Ca2Al3O6F (P-1, No. 2)
functional: r2SCAN meta-GGA
nearest neighbours (Al–O): 1.73 Å
nearest neighbours (Ca–F): 2.29 Å
nearest neighbours (Ca–O): 2.34 Å

C6H20CoN2O12 (P-1, No. 2)
functional: r2SCAN+U+rVV10
net moment: 0.07 μB/atom